First-principles data

The (V_N–Hᵢ) defect complex in gallium nitride (GaN) (charge +1, spin 1/2, about Cs symmetry, nucleus: Ga with 4 N at 1.94 to 1.95 Å, 3.12 Å from the atom with the most spin, mean of 2 alike) was studied in HSE06 hybrid DFT (remark: this charge is never the stable one; the isotropic part lacks core polarization), where its ⁶⁹Ga A-tensor eigenvalue of least magnitude equals 46.1 MHz, its middle principal value of A(⁶⁹Ga) by magnitude equals 46.6 MHz and its ⁶⁹Ga A-tensor eigenvalue of largest magnitude equals 54.8 MHz.
Mn_Ga in monoclinic gallium oxide (charge +1, spin 3/2, on the Ga site with 6 O at a mean 2.00 Å, about Cs symmetry, nucleus: Ga with 6 O at 1.92 to 2.13 Å, 3.1 Å from the atom with the most spin, mean of 2 alike) was studied in HSE06 hybrid DFT (remark: the isotropic part lacks core polarization), where its ⁶⁹Ga A-tensor eigenvalue of least magnitude equals 10.0 MHz, its middle principal value of A(⁶⁹Ga) by magnitude equals 10.2 MHz and its ⁶⁹Ga A-tensor eigenvalue of largest magnitude equals 13.1 MHz.
V_Ga in IGZO (InGaZnO₄) (space group P2/m) (Ga and Zn ordered in rows, charge 0, spin 1/2, about C1 symmetry, nucleus: Ga with 4 O at 1.78 to 1.89 Å, 4.01 Å from the atom with the most spin) was studied in HSE06 hybrid DFT (remark: the state is in doubt; the isotropic part lacks core polarization), where its ⁶⁹Ga A-tensor eigenvalue of least magnitude equals -4.35 MHz, its middle principal value of A(⁶⁹Ga) by magnitude equals -5.66 MHz and its ⁶⁹Ga A-tensor eigenvalue of largest magnitude equals -5.71 MHz.